compound  symmetry  system  theory  remark  result
TaNbP₂  Cm, monoclinic  Zr_Nb center (site 1 of 3), 1 in 9  r2SCAN meta-GGA  -  D(E) averaged from about 0.4 eV below to about 0.4 eV above E_F 0.217 states/eV per atom
Ru2ZnSi  P4/mmm  -  PW91  -  D(E) averaged from about 0.4 eV below to about 0.4 eV above E_F 0.757 states/eV per atom
BaFeO₃  Pm-3m, cubic  -  GGA-PBE  -  D(E) averaged from about 0.4 eV below to about 0.4 eV above E_F 0.227 states/eV per atom; spin polarisation in the vicinity of the Fermi level -19.95 %; largest atomic spin magnetic moment 2.845 μ_B
Ti6CN5  P-1  P substituting for N (site 1 of 3), 1 in 10  DFT-LDA  -  D(E) averaged from about 0.4 eV below to about 0.4 eV above E_F 0.409 states/eV per atom
BaMg₁₄Ga  Amm2, orthorhombic  Ag_Mg center (site 1 of 7), 1 in 28  GGA-PBEsol  -  D(E) averaged from about 0.4 eV below to about 0.4 eV above E_F 0.439 states/eV per atom
Ag₃Cu₂AuIn₂  Pmm2, orthorhombic  -  r2SCAN+rVV10  -  D(E) averaged from about 0.4 eV below to about 0.4 eV above E_F 0.267 states/eV per atom
Heusler TiRu₂Al  Fm-3m, cubic  vanadium substituting for Ti, 1 in 8  GGA-PBEsol  doubtful  D(E) averaged from about 0.4 eV below to about 0.4 eV above E_F 0.670 states/eV per atom
ZrTiN₂  Cmmm, orthorhombic  -  rSCAN  -  D(E) averaged from about 0.4 eV below to about 0.4 eV above E_F 0.384 states/eV per atom
Ga₃AsSb₂  P3m1, trigonal  neutral Hᵢ center, 24-atom cell  DFT-LDA  -  D(E) averaged from about 0.4 eV below to about 0.4 eV above E_F 0.122 states/eV per atom
Hf₇ZrCN₇  P1, triclinic  Cl_N center (site 4 of 7), 1 in 14  GGA-PBEsol  -  D(E) averaged from about 0.4 eV below to about 0.4 eV above E_F 0.251 states/eV per atom
Pt₂CuAl  P4/mmm, tetragonal  -  GGA-PBEsol  -  D(E) averaged from about 0.4 eV below to about 0.4 eV above E_F 0.214 states/eV per atom
Si₂GeSn  P3m1, trigonal  -  DFT-LDA  -  D(E) averaged from about 0.4 eV below to about 0.4 eV above E_F 0.094 states/eV per atom